1. Zr2CSe (R-3m, no. 166), (11-20) slab, film thickness 3.5 Å: GGA-PBE (remark: doubtful: it includes the strain energy of another functional's geometry) surface energy 1.44 J/m²
2. C54 titanium disilicide (Fddd, no. 70), (100) slab, film thickness 4.8 Å: WC (remark: doubtful: it includes the strain energy of another functional's geometry) surface energy 2.18 J/m²
3. bcc Fe (Im-3m), (111) surface, 9.8 Å film: MACE-MPA-0 (machine-learned potential) surface energy 2.70 J/m²; vs experimental value: Fe (Im-3m): mean surface energy 1.95 J/m²
4. ScLi (P4/nmm, no. 129), (100) slab, film thickness 6.4 Å: GGA-PBEsol surface energy 0.87 J/m²
5. sodium plumbite (P212121, no. 19), (010) slab, film thickness 6.8 Å: MACE-MPA-0+D3(BJ) (machine-learned potential) surface energy 1.07 J/m²
6. chalcopyrite CuAlS2 (I-42d), (110) surface, 3.8 Å film: DFT-LDA surface energy 0.64 J/m²
7. Ca3S2Se (P-6m2, no. 187), (11-20) slab, film thickness 8.0 Å: GGA-PBEsol surface energy 0.83 J/m²
8. Zr6CN5 (Cmmm, no. 65), (010) slab, film thickness 6.9 Å: GGA-PBE (remark: doubtful: it includes the strain energy of another functional's geometry) surface energy 1.31 J/m²
9. TiCo2Be (Fm-3m), (110) surface, 5.9 Å film: r²SCAN (remark: doubtful: it includes the strain energy of another functional's geometry) surface energy 2.90 J/m²
10. YIn2N3 (P-3m1), (10-10) surface, 5.9 Å film: GGA-PBE surface energy 2.06 J/m²
11. germanium dioxide (I41/amd, no. 141), (001) slab, film thickness 13.7 Å: GGA-PBEsol surface energy 1.89 J/m²
12. AlGa4P5 (Imm2, no. 44), (100) slab, film thickness 7.8 Å: GGA-PBE surface energy 0.78 J/m²